Simulation summary

formula	symmetry	system	functional	remark	result
Ca$_{2}$Pd$_{3}$Si	No. 166	-	r²SCAN	-	lowest optical-branch frequency at the BZ center (negative for an imaginary mode) 82.17 cm^-1
GaAl4Sb5	I-4m2	-	r²SCAN	-	lowest optical-branch frequency at the BZ center (negative for an imaginary mode) 50.91 cm^-1; average κ$_{L}$ at 300 K 38.03 W/mK; κ$_{L}$ perpendicular to c at 300 K 43.34 W/mK; mean phonon thermal conductivity κ$_{ph}$ at 300 K, excluding phonon-isotope scattering 38.96 W/mK
Ti$_{4}$Ni$_{4}$In$_{2}$BiSb	No. 82	-1.5% biaxial strain in the (001) plane	GGA-PBEsol	-	lowest optical-branch frequency at the BZ center (negative for an imaginary mode) 91.74 cm^-1
TiMoIr3Co3	P-4m2	-	GGA-PBEsol	-	lowest optical-branch frequency at the BZ center (negative for an imaginary mode) 117.2 cm^-1; phonon-limited basal-plane resistivity at 300 K 13.02 μΩ·cm; phonon contribution to the c-axis resistivity at 300 K 19.99 μΩ·cm; electron-phonon coupling strength λ 0.214; 300 K electron mean free path 9.354 nm
NiAs-type ScTe	-	+3% uniaxial strain along [11-20], other dimensions held	PET-MAD-S 1.6 (machine-learned potential)	-	lowest optical-branch frequency at the BZ center (negative for an imaginary mode) 113.3 cm^-1
ReNi$_{2}$	No. 63	-	GGA-PBEsol	-	lowest optical-branch frequency at the BZ center (negative for an imaginary mode) 135.6 cm^-1
TeOF$_{2}$	No. 1	-	HSE06+D3(BJ)	-	lowest optical-branch frequency at the BZ center (negative for an imaginary mode) 126.0 cm^-1
Pb$_{5}$C$_{2}$Ge$_{3}$	No. 8	-	PET-OMat-S (machine-learned potential)	-	lowest optical-branch frequency at the BZ center (negative for an imaginary mode) 30.04 cm^-1
Hf2ZrC2N	I4mm	-	GGA-PBEsol	-	lowest optical-branch frequency at the BZ center (negative for an imaginary mode) 135.2 cm^-1; phonon-limited basal-plane resistivity at 300 K 13.37 μΩ·cm; phonon contribution to the c-axis resistivity at 300 K 13.43 μΩ·cm; electron-phonon coupling strength λ 0.380; 300 K electron mean free path 10.88 nm
Ga$_{3}$N$_{2}$P	No. 119	-	GGA-PBEsol	-	lowest optical-branch frequency at the BZ center (negative for an imaginary mode) 112.2 cm^-1
ordered Sn$_{0.125}$Si$_{0.375}$Ge$_{0.5}$	No. 160	-	GGA-PBEsol	-	lowest optical-branch frequency at the BZ center (negative for an imaginary mode) 44.53 cm^-1; average κ$_{L}$ at 300 K 26.52 W/mK; κ$_{L}$ perpendicular to c at 300 K 32.94 W/mK; mean phonon thermal conductivity κ$_{ph}$ at 300 K, excluding phonon-isotope scattering 31.65 W/mK
monoclinic WO$_{3}$	No. 14	-1% uniaxial strain along [100]	r²SCAN	doubtful: the cell's symmetry or starting geometry may have kept it from a lower structure	lowest optical-branch frequency at the BZ center (negative for an imaginary mode) -29.22 cm^-1
Sn$_{3}$Pb$_{3}$Si$_{2}$	No. 156	+0.5% biaxial strain in the (0001) plane	PET-OMat-S (machine-learned potential)	-	lowest optical-branch frequency at the BZ center (negative for an imaginary mode) 18.03 cm^-1
Rh$_{2}$ZnIn	No. 123	+2% biaxial strain in the (110) plane, other dimensions held	PET-OMat-S (machine-learned potential)	-	lowest optical-branch frequency at the BZ center (negative for an imaginary mode) 104.2 cm^-1
NbW2Mo	Fm-3m	-	GGA-PBEsol	-	lowest optical-branch frequency at the BZ center (negative for an imaginary mode) 165.2 cm^-1; 300 K electron mean free path 17.01 nm
NbVAu$_{2}$	No. 123	+0.75% biaxial strain in the (110) plane	r²SCAN	-	lowest optical-branch frequency at the BZ center (negative for an imaginary mode) 74.45 cm^-1